Calculated properties

Q: What does DFT-r2SCAN give for Sn2P5O15 (Pc)?
A: The convex hull distance ΔE<sub>hull</sub> is 67 meV atom⁻¹, the cohesive energy per atom is 5.10 eV per atom, the calculated density is 3.40 g/cm^3 and the ΔE<sub>f</sub> with SOC is -2.099 eV per atom.

Q: What does r2SCAN+rVV10 give for BrCl<sub>5</sub>Rb<sub>2</sub>Si (I4mm)?
A: The n-type DOS effective mass is 0.53 m₀, the effective density of states for electrons at T = 300 K is 9.6e+18 per cm³, the gap to the next-higher conduction band is 3.18 eV, the hole effective mass is 1.7 m₀, the density-of-states mass m<sub>d</sub>* for holes is 3.8 m₀ and the effective density of states at the valence band edge at 300 K is 1.9e+20 per cm³.

Task: estimate the r2SCAN+rVV10 result for C<sub>26</sub>H<sub>22</sub>Ag<sub>2</sub>F<sub>14</sub>O<sub>4</sub>S<sub>2</sub> (P-1).
Answer: valence-band hole effective mass at an angle of 2° to a 0.91 m₀ and m<sub>h</sub>* (7° from b*) 5.2 m₀

Task: estimate the DFT-r2SCAN result for Lu<sub>2</sub>O<sub>7</sub>Zr<sub>2</sub> (C2/m).
Answer: valence-band hole effective mass at an angle of 34° to a 1.9 m₀, valence-band hole effective mass at an angle of 34° to the reciprocal axis c* 3.2 m₀ and hole mass along the b-axis 6.8 m₀

Q: What does r2SCAN+U shifted to the HSE06 gap give for CrGaO<sub>4</sub>Zn (Imma)?
A: The zero-frequency electronic refractive index is 1.98, the ion-clamped dielectric constant is 3.92, the index of refraction at 589 nm is 2.02, the birefringence Δn at long wavelengths is 0.024, the birefringence value (Δn) at λ = 589 nm is 0.027 and the reciprocal dispersive power is 38.

Q: What does DFT-r2SCAN give for In<sub>5</sub>RuY<sub>3</sub> (P-62m)?
A: The C<sub>11</sub> is 122 GPa, the C<sub>12</sub> is 47.4 GPa, the C<sub>13</sub> is 52.7 GPa, the C<sub>33</sub> is 118 GPa and the C<sub>44</sub> is 54.5 GPa.

Task: estimate the DFT-r2SCAN result for LaCeNi2Ge4 (Amm2).
Answer: NN Ni–Ge separation 2.32 angstrom, NN Ce–Ge separation 3.14 angstrom and NN La–Ge separation 3.19 angstrom

Q: What does r2SCAN+U give for CrNiO<sub>12</sub>V<sub>4</sub> (P1)?
A: The n-type DOS effective mass is 9.2 m₀, the effective density of states for electrons at T = 300 K is 7e+20 per cm³, the energy separation to the next conduction band of the same spin is 0.09 eV, the E<sub>CBM</sub>(opposite spin) − E<sub>CBM</sub> is 0.11 eV, the hole effective mass is 3.3 m₀ and the density-of-states mass m<sub>d</sub>* for holes is 2.8 m₀.

Task: estimate the DFT-r2SCAN result for GeLa<sub>2</sub>Pd<sub>3</sub> (Fmmm).
Answer: mean La Bader volume 22.0 Å^3, mean Pd Bader volume 23.7 Å^3 and mean Ge Bader volume 21.6 Å^3

Task: estimate the DFT-HSE06 result for Sr2RhH5 (I4mm).
Answer: theoretical E<sub>g</sub> (direct) 1.29 eV and theoretical band gap with SOC 1.12 eV

Task: estimate the DFT-r2SCAN result for VFeB3 (Cmcm).
Answer: shear modulus 222 GPa, tensile modulus 524 GPa, Poisson's ratio 0.18, calculated density 5.90 g/cm^3, bulk modulus B 274 GPa and elastic anisotropy index Aᵁ 0.10

Task: estimate the DFT-r2SCAN result for Ba<sub>2</sub>BiIrO<sub>6</sub> (P-1).
Answer: magnitude of m<sub>s</sub>(Ir) with SOC 0.72 Bohr magnetons

Task: estimate the DFT-r2SCAN result for CsRbMgF4 (I4mm).
Answer: r2SCAN-calculated gap in the absence of spin-orbit effects 7.06 eV

Task: estimate the DFT-r2SCAN result for AlCo<sub>2</sub>Zn (P4/mmm).
Answer: Zn NQCC (absolute value) 2.02 MHz, highest nuclear quadrupole resonance frequency of zinc 0.554 MHz, aluminum electric field gradient (V<sub>zz</sub>) 0.24 ×10²¹ V/m², Al-site field-gradient asymmetry parameter 0.39, Al NQCC (absolute value) 0.840 MHz and highest nuclear quadrupole resonance frequency of aluminum 0.245 MHz

Q: What does DFT-r2SCAN give for BaRh<sub>4</sub>Sn<sub>6</sub> (I-42m)?
A: The NN Rh–Sn separation is 2.60 angstrom and the NN Ba–Rh separation is 3.38 angstrom.

Task: estimate the r2SCAN+rVV10 result for Cl<sub>5</sub>Hg<sub>7</sub>InS<sub>6</sub> (P-1).
Answer: centre of gravity of the occupied S 3p states with respect to the top of the valence band -2.43 eV, 3p-projected electron count per Cl site in the occupied bands 5.6 and centre of gravity of the occupied Cl 3p states with respect to the top of the valence band -2.05 eV

Q: What does DFT-r2SCAN give for ScHf2Pt2 (P4/mbm)?
A: The bare conduction-electron plasma energy E<sub>p</sub> is 2.89 eV, the lowest plasmon energy ħω_pl is 14.70 eV, the −ε′/ε″ (633 nm) is 0.21, the percentage of solar radiation absorbed by an opaque slab is 42 %, the visible transmittance T<sub>vis</sub> at a film thickness of 10 nm is 26 % and the spectral width of the indefinite-permittivity range is 0.00 eV.

Q: What does DFT-HSE06 give for BrCu<sub>6</sub>IO<sub>8</sub> (Fm-3m)?
A: The theoretical E<sub>g</sub> (direct) is 2.92 eV and the theoretical band gap with SOC is 2.81 eV.

Task: estimate the DFT-r2SCAN result for AsP<sub>2</sub>Y<sub>3</sub> (P-3m1).
Answer: NN Y–P separation 2.85 angstrom and NN Y–As separation 2.90 angstrom

Task: estimate the r2SCAN+rVV10 result for C<sub>16</sub>H<sub>12</sub>CuN<sub>8</sub> (C2/c).
Answer: magnetic polarization J 0.029 T

Q: What does DFT-r2SCAN give for Ir<sub>9</sub>La<sub>2</sub>Y (R-3m)?
A: The ΔH<sub>f</sub> is -0.6 eV per atom.

Task: estimate the DFT-r2SCAN result for Ti2MnIr2AgAl2 (P-4m2).
Answer: ρλ along the worst axis 24.4 ×10⁻¹⁶ Ω m²

Q: What does DFT-r2SCAN give for Cu<sub>2</sub>PtZn<sub>6</sub> (P-3m1)?
A: The Drude plasma frequency is 7.42 eV, the RMS Fermi velocity is 12.2 ×10⁵ m/s, the λ × ρ<sub>0</sub> is 11.1 ×10⁻¹⁶ Ω m², the lowest plasma frequency ω<sub>p</sub> is 6.65 eV, the maximum plasma frequency is 7.77 eV and the ρλ product along the best axis is 10.2 ×10⁻¹⁶ Ω m².

Task: estimate the DFT-r2SCAN result for YMgRh (Pnma).
Answer: NN Mg–Rh separation 2.72 angstrom and NN Y–Rh separation 2.91 angstrom

Q: What does DFT-r2SCAN give for Ca3NiZn (C2/m)?
A: The R(450 nm) is 55 %, the R(550 nm) is 61 %, the R(633 nm) is 63 % and the R(650 nm) is 64 %.

Q: What does r2SCAN+rVV10 give for Cl<sub>6</sub>HoKTl<sub>2</sub> (R-3)?
A: The ΔH<sub>f</sub> is -2.0 eV per atom.

Q: What does DFT-r2SCAN give for AlAu<sub>11</sub>Ba (C2/m)?
A: The interband contribution to ε<sub>2</sub> at 3 eV is 8.0 and the interband contribution to ε<sub>2</sub> at 5 eV is 5.2.

Q: What does r2SCAN shifted to the HSE06 gap give for CuF<sub>8</sub>K<sub>2</sub>Pb (P-1)?
A: The refractive index at 589 nm in a direction 39° from the a axis is 1.43, the n (λ = 589 nm, E at 52° to c) is 1.50 and the n (λ = 589 nm, E at 46° to c) is 1.51.

Task: estimate the r2SCAN shifted to the HSE06 gap result for Sr3Ce2ThN6 (C2/m).
Answer: theoretical E<sub>onset</sub> − E<sub>g</sub> 0.06 eV, direct optical absorption onset E<sub>onset</sub> at 10 μm⁻¹ 2.38 eV, α<sub>direct</sub> at λ = 589 nm 1.6 per μm and ideal solar cell efficiency for a 0.5 μm thick absorber with direct absorption only 20.2 %

Task: estimate the DFT-r2SCAN result for B<sub>2</sub>Ir<sub>5</sub>Mg<sub>2</sub>Sn (P4/mbm).
Answer: ρλ along the worst axis 40.0 ×10⁻¹⁶ Ω m²

Task: estimate the DFT-r2SCAN result for IrPd<sub>8</sub> (I4/mmm).
Answer: shortest Pd–Pd distance 2.72 angstrom and NN Ir–Pd separation 2.74 angstrom

Task: estimate the DFT-r2SCAN result for Ba<sub>2</sub>InRh<sub>3</sub>Sn<sub>4</sub> (P-4m2).
Answer: spectral width of the indefinite-permittivity range 0.00 eV and ⟨ε<sub>2</sub>^inter⟩ (800–2500 nm) 31